Simulation summary

* Si0.5Ge0.5(100)-(2×1), with one H on each dimer atom, then modified (added HF: 1.6 per nm²), recoil ejection of H from the surface, kick along the outward normal to the H atom, which has 1 H-Ge bond to the surface and is outermost, 1.22 nm² cell at 0 K: r²SCAN length of its H-Ge bond to the surface (before the kick) 1.54 Å, Bader charge of the kicked H (before the kick) -0.27 e